We ran RPBE//rev-vdW-DF2 on the reaction CH3CNCH2(a) → CH3CNCH(a) + H(a) on δ-Ni2Si(100), Ni termination, b < a < c axis convention (remark: not checked against measurements) and found that its reaction energy at infinite separation of the adsorbed species is 0.42 eV.
When a single gas-phase pair of neutral Ti and Mo atoms (lowest electronic state found, interaction energy divided by the bare nuclear Coulomb repulsion) is calculated with scalar-relativistic r²SCAN (remark: not checked against measurements; r2SCAN's free Ti atom has a configuration that isn't the lowest in CCSD(T)), the Coulomb screening factor for atoms 0.9 Å apart is 0.0117, the Coulomb screening factor for atoms 1 Å apart is 0.00764, the Coulomb screening factor for atoms 1.1 Å apart is 0.00495, the Coulomb screening factor for atoms 1.2 Å apart is 0.00310, the Coulomb screening factor for atoms 1.3 Å apart is 0.00183 and the Coulomb screening factor for atoms 1.4 Å apart is 0.000970.
We ran transition-state theory on optB88-vdW//r²SCAN+rVV10 on the reaction O-H* + MoO2Cl2 → O-MoO2Cl* + HCl at a full inhibitor layer of (dimethylamino)trimethylsilane (bound by SiMe3(NMe2) + H* → SiC3H9* + C2H7N; 2.5 per nm²), less one molecule per cell, on a-Si2N2O surface with 1.7 NH2 nm⁻², 3.4 OH nm⁻² and 3.4 NH nm⁻² (1.18 nm² supercell, gas pressure 10 Pa) (remark: not checked against measurements; its edge-sharing tetrahedra may be unusually reactive; one patch of a glass that a learned potential made; the slab has a lower form; with estimated vibrations) and found that its log10(net TOF / s⁻¹) at 250 °C, without competing reactions is 4.1, its log10(net TOF / s⁻¹) at 400 °C, without competing reactions is 3.2 and its log10(net TOF / s⁻¹) at 550 °C, without competing reactions is 2.4.
When an O atom (bonded to 1 In and 3 Zn; 3.16 Å from the defect) at an O vacancy holding one H (charge +1; as H on metal; the missing O was bonded to 1 In and 2 Zn; nearest metals In at 1.9 Å, Zn at 2.2 Å, Zn at 2.3 Å, Zn at 3.3 Å and In at 4.1 Å) in a-InGaZnO4 at a low density of 5.24 g/cm³ is calculated with r²SCAN (remark: such values missed their lab check; a learned potential made the glass; includes a lasting rearrangement of the glass), the ¹⁷O quadrupolar coupling constant C_Q is 2.28 MHz and the EFG asymmetry parameter η is 0.74.